Simulation summary

Crystal; Space group; Case; Theory; Result
CsZnGaF6; P312; -; PBEsol; calculated minimum direct band gap 4.998 eV
Ba2SrO3; Cmcm; at 3 GPa; r2SCAN; "lowest ω_opt(Γ) (< 0 if imaginary) 92.31 cm^-1; average high-frequency dielectric constant 4.091; static refractive index n(0) averaged over directions 2.022"